Simulation summary

r2SCAN+rVV10 run on NH2 adsorbed on diamond(100)-(2×1), with one H on each dimer atom, coverage 0.99 per nm², intact finished: deformation energy of the surface = 0.00 eV, deformation energy of the adsorbate = 0.00 eV, interaction energy of the deformed adsorbate and surface = -0.16 eV, nonlocal dispersion term of the adsorption energy = -0.09 eV, zero-point energy change on adsorption = 0.05 eV, highest harmonic wavenumber of the adsorbate = 3445 cm-1
rev-vdW-DF2 run on volatilization of 2 formula units of crystalline ZrF₄ as one Zr₂F₈ molecule, framework structure, space group P42/m, 8 formula units per primitive cell (remark: this method missed its lab check on differences between like compounds) finished: change in zero-point energy on sublimation = -8.7 kJ/mol
r2SCAN+rVV10 run on antipolar orthorhombic (Pbca) Hf0.5Zr0.5O2 with Ga on 6.25% of the cation sites and Ta on 6.25% of the cation sites, stress-free, one quasi-random Hf14Zr14Ga2Ta2O64 cell finished: volume per cation site = 32.79 Å³
r²SCAN run on InGaZnO₄ quenched into the amorphous state at 270 K ps⁻¹, O atom (bonded to 1 Ga and 3 Zn; 3.45 Å from the defect) at interstitial H (charge +1; as a hydroxyl; nearest metals In at 2.5 Å, Zn at 2.5 Å, Zn at 2.7 Å, Zn at 2.7 Å and In at 2.7 Å) (remark: not checked against measurements; a learned potential made the glass; without the cell's charged background, about 0.2 eV higher per unit of positive charge; with the core hole its sign may differ) finished: initial-state O 1s binding-energy shift (relative to its element's mean in the defect-free film) = 0.75 eV, initial-state O 1s binding-energy shift (relative to the same atom without the defect) = 0.47 eV
transition-state theory on rev-vdW-DF2//r2SCAN+rVV10 run on bare W(110), reaction MoCl5 → MoCl4* + Cl* at a full inhibitor layer of hexanethiol (bound by HexSH → C6H13S* + ½ H2; 6.1 per nm²), 1.48 nm² cell, gas at 10 Pa (remark: not checked against measurements; each molecule is taken to wait as the bound ion; from a constrained structure, not a true saddle; the inhibitors move aside, over an unknown barrier; the top may be a constrained point on the way into the layer; with estimated vibrations) finished: log10 of the reaction probability per collision (400 °C) = -28.0
r²SCAN run on amorphous In-Ga-Zn oxide (In:Ga:Zn = 4:2:3), Zn atom (bonded to 4 O; 2.73 Å from the defect) at an O vacancy holding two H (charge 0; as two H on metals; the missing O was bonded to 3 In; nearest metals In at 1.9 Å, In at 2.2 Å, In at 2.3 Å, Zn at 2.9 Å and Zn at 3.2 Å) (remark: such values missed their lab check; a learned potential made the glass) finished: quadrupole coupling C_Q of ⁶⁷Zn = -15.1 MHz, field-gradient asymmetry η = 0.36
GGA-PBEsol run on Al segregated at the Σ9 (221)[1-10] symmetric tilt grain boundary in fcc Ir, 1 solute atom per 0.89 nm² (remark: only its sign in r2SCAN was checked against measurements) finished: Rice-Wang change in the work of separation per solute atom (negative if embrittling) (solute at its most stable site on either fracture surface) = -0.79 eV
CCSD(T)//ωB97X-D3(BJ) run on gas-phase dissociation AuMe(N2) → AuMe + N2 (remark: not checked against measurements) finished: bond dissociation energy at 0 K = 0.56 eV
r2SCAN on r2SCAN+rVV10 geometries run on non-crystalline Al₂O₃ carrying 7.2 OH per nm² of surface, O atom (bonded to W) of intact adsorbed WOCl4, 0.90 nm⁻² coverage (remark: one small patch, and a learned potential made the glass; the surface is metastable, as it has a lower form; a bond of the surface opens) finished: Bader charge of O (ground state) = -0.73 e
B3LYP-D4/C-PCM with no outer waters run on [MoF₃(OH)(H₂O)₂](aq), distorted octahedral, triplet finished: shortest bond length from Mo to F = 1.929 Å, longest bond length from Mo to F = 1.972 Å, bond length from Mo to hydroxide = 1.886 Å, shortest bond length from Mo to water = 2.189 Å, longest bond length from Mo to water = 2.274 Å
rev-vdW-DF2//r2SCAN+rVV10 run on initially unpassivated silver (111) surface with iodine adsorbed to an areal density of 4.6 atoms/nm², removal of one surface atom as AgI(g), surface unit cell of 0.86 nm² (remark: not checked against measurements; an upper bound) finished: removal energy (at the easiest site found, with any ligands taken from the surface) = 3.33 eV
ωB97M-V//ωB97X-D3(BJ) run on gaseous Sn(OMe), name: methoxotin finished: Sn 5p share of the extra electron's orbital in the relaxed anion = 93 %, O 2p share of the extra electron's orbital in the relaxed anion = 5 %, root-mean-square radius of the extra electron's orbital in the relaxed anion = 2.2 Å